Computed values

- KEuAu2As2 (P-3m1): PET-OMat-S (machine-learned potential) VRH shear modulus G 19.58 GPa, Young's modulus (Voigt–Reuss–Hill average) 50.69 GPa, stiffness matrix element C11 103.1 GPa, stiffness matrix element C12 53.68 GPa, stiffness matrix element C13 16.59 GPa, stiffness matrix element C33 43.47 GPa
- CaBa4O5 (No. 139), -1.6% (100) biaxial strain: PBE mean atomic volume 20.4 Å³ per atom
- WMoO6, sheet, -1% biaxial strain in its plane: rVV10 (remark: doubtful) electron affinity (EA) 7.68 eV
- TiHfAl4O10 (No. 38): PBEsol harmonic mean of the directional hole effective masses 1.036 m_0
- Ta2NbAsO10 (Amm2), +3% biaxial strain in the (001) plane, other dimensions held: PBEsol calculated minimum vertical band gap 2.310 eV
- MoWSe4 (No. 187): optB88-vdW stiffness matrix element C33 46.28 GPa, stiffness matrix element C44 11.47 GPa, Poisson's ratio νH in the Hill approximation 0.239
- Ga3SbB2N6 (No. 156): SCAN (remark: doubtful: it includes the strain energy of another functional's geometry) heat of formation 0.29 eV per atom
- NaAu2ClBr2 (No. 156), external pressure of 1 GPa: PBE relative change in volume ΔV/V0 -3.200 %
- CdHgSe2 (No. 156): PBEsol mean atomic volume 28.7 Å³ per atom
- Al4ZnMgO8 (No. 216): PBE calculated band gap 4.47 eV
- MnNiAs2 (P-3m1), -3.6% biaxial strain in the (0001) plane, other dimensions held: PBE (remark: not the ground state) electronic DOS in a window of about ±0.2 eV centered on the Fermi energy 0.516 states/eV per atom, Fermi velocity averaged over the Fermi surface 4.716 10⁵ m/s, spin polarization around the Fermi energy -19.04 %, largest on-site spin moment 2.188 μ_B, ⟨σ∥⟩ (tension positive) -9.846 GPa
- Lu4AsPSe3 (No. 187): PET-MAD-S 1.6 (machine-learned potential) heat of formation -1.50 eV per atom